Computed values

- zircon-type ZrSiO4, La-for-Zr substitution neighboring a La-for-Zr substitution, charge +2, spin 2, about C2 symmetry, nucleus: Si with 4 O at 1.60 to 1.65 Å, 1.65 Å from the atom with the most spin, mean of 2 alike: HSE06 (remark: the defect's images may have set the spin's place; the isotropic part lacks core polarization) ²⁹Si isotropic hyperfine coupling constant 6.79 MHz, b(²⁹Si) (A∥ = a + 2b) -0.27 MHz